First-principles data

Compound  Symmetry  System  Method  Remark  Result
Ca2OS  R-3m  -  PBEsol on HSE06 bands+SOC  -  directionally averaged electron mobility at room temperature 66.31 cm² V⁻¹ s⁻¹; mobility of electrons within the basal plane at room temperature 67.35 cm² V⁻¹ s⁻¹; electron mobility along the c axis at room temperature 64.23 cm² V⁻¹ s⁻¹
Ba2Ca2ClSbTe2  I4/mmm  -  PBEsol  -  hole eff. mass (directional harmonic avg.) 0.304 mₑ; G_H 18.20 GPa; Young's modulus E in the Hill approximation 45.48 GPa; elastic stiffness coefficient c11 81.82 GPa; elastic stiffness coefficient c12 11.41 GPa; elastic stiffness coefficient c13 8.92 GPa
Ba2MgBi2  Cmc21  -  SevenNet-l3i5 (machine-learned potential)  -  G_H 7.04 GPa; Young's modulus E in the Hill approximation 19.04 GPa; ν (Hill average) 0.352; polycrystalline longitudinal sound velocity 2.339 km/s; speed of sound (shear waves, polycrystal) 1.118 km/s; Debye characteristic temperature from elastic data 107.5 K
Al4Pd2Zn  Cmmm  -  HSE06  -  calculated electronic band gap 0.00 eV
MoN4Ta3  P-6m2  -  HISS+SOC  -  near-Fermi-level density of states (DOS, window half-width ≈ 0.2 eV) 0.267 states/eV per atom
H5KNa2Zn  Immm  -0.5% (001) biaxial strain  PBEsol  -  lowest zone-center optical phonon frequency (negative if imaginary) 86.96 cm^-1; mean clamped-ion dielectric constant 4.488; directionally averaged long-wavelength refractive index 2.118
BCuMgRh2  P4/mmm  -  PBEsol  without LO-TO splitting  highest-frequency Γ mode without LO–TO splitting 668 cm^-1
GeV5  Cmmm  -  HSE06  -  cell volume per atom 13.1 Å3/atom
BrClILi3  Cc  -0.75% (100) biaxial strain  PBEsol  without LO-TO splitting  highest-frequency Γ mode without LO–TO splitting 374 cm^-1
FeCo2Ga  Fm-3m  -1.5% uniaxial strain along [111]  rSCAN  -  near-Fermi-level density of states (DOS, window half-width ≈ 0.2 eV) 0.371 states/eV per atom; Fermi-surface average of v_F 5.117 10⁵ m/s; spin polarization around the Fermi energy -0.62 %; maximum site-projected spin moment 2.915 Bohr magnetons
AgCsTe  P4/nmm  -  PBEsol  -  cell volume per atom 33.9 Å3/atom
BeCuAgGeSe4  I-4  -  HISS+SOC  -  calculated electronic band gap 0.99 eV
GeZr2S3Se3  P3m1  -1.5% biaxial strain in the (10-10) plane  r2SCAN+rVV10  -  lowest zone-center optical phonon frequency (negative if imaginary) 24.98 cm^-1
W3VSi2C6  P3m1  at 5 GPa  r2SCAN  -  a-axis length 3.088 angstrom; cell parameter along the c axis 16.73 angstrom; crystal density 8.786 g/cc; average distance from each atom to its closest neighbor 1.932 angstrom; d_min(Si–first shell) 1.866 angstrom; first-shell Si bond distance (max.) 1.939 angstrom
ordered Sn0.1Ge0.3Si0.6  Imm2  +1.5% (100) biaxial strain  r2SCAN+rVV10  -  strain energy 5.815 meV/atom; average in-plane stress (tensile positive) 2.770 GPa
TiV4W  F-43m  +1% (001) biaxial strain  HSEsol  -  cell volume per atom 13.8 Å3/atom